Calculations on ClFHRb3 [P21/m] with HSE06 yield a computed bandgap energy of 4.53 eV.
Calculations on LiNp4O12 [P-1] with r²SCAN yield a spin contribution to the total magnetic moment with SOC of 0.93 μB per formula unit.
Calculations on Al4ScZr [F-43m] with r²SCAN yield a mean net atomic charge of Sc from Bader analysis of 1.38 e, a mean net atomic charge of Zr from Bader analysis of 0.92 e and a mean net atomic charge of Al from Bader analysis of -0.57 e.
Calculations on BaNRh [P42/mmc] with r²SCAN yield an imaginary part of the interband dielectric function at 0.5 eV of 16, an imaginary part of the interband dielectric function at 0.75 eV of 8.8, an imaginary part of the interband dielectric function at 1 eV of 5.8, an imaginary part of the interband dielectric function at 1.25 eV of 6.1, an imaginary part of the interband dielectric function at 1.5 eV of 6.9 and an imaginary part of the interband dielectric function at 2 eV of 4.4.